First-principles data

CsSbTe2 in No. 166; MVS; theoretical minimum direct band gap 1.858 eV
PtNi3 in No. 166, sheared by +4.5% between the [1-100] and [0001] axes; DFT (r2SCAN); ⟨dNN⟩ 2.448 angstrom; smallest first-neighbour distance of nickel 2.401 angstrom; largest Ni–ligand distance in the first coordination shell 2.674 angstrom
BaVAsO6 in No. 149; r²SCAN+D3(BJ); effective mass of electrons 1.11 mₑ
vanadium monohydride (VH) in No. 66, cell parameters taken from TaH; DFT (r2SCAN); electron-phonon resistivity at 300 K 44.4 μΩ cm
In2GaP3 in No. 156, -0.75% equibiaxial strain in (0001); PET-OMat-S (machine-learned potential); κl,avg (300 K) 34.22 W m-1 K-1; basal-plane (⊥ c) lattice thermal conductivity at T = 300 K 34.80 W m-1 K-1; lattice thermal conductivity κL along c at 300 K 33.05 W m-1 K-1; lattice thermal conductivity (κxx + κyy + κzz)/3 at 300 K with one isotope per element 34.74 W m-1 K-1
BaLa2Hg3 in No. 123; DFT (r2SCAN); mean atomic volume 31.6 Å^3/atom
ScZrV2P2 in No. 107; DFT (r2SCAN); DOS within ~0.2 eV of EF 0.386 states/eV per atom
WSi3C4 in No. 38; hybrid DFT (HSE06); DOS within ~0.2 eV of EF 0.132 states/eV per atom